Computed values

With r2SCAN, we obtain for amorphous In–W mixed oxide, In:W = 14:1 in at.% (remark: a learned potential made the glass; not checked against measurements) a W coordination number distribution, CN = 5 of 17 %, a W coordination number distribution, CN = 6 of 79 % and a W coordination number distribution, CN = 7 of 4 %.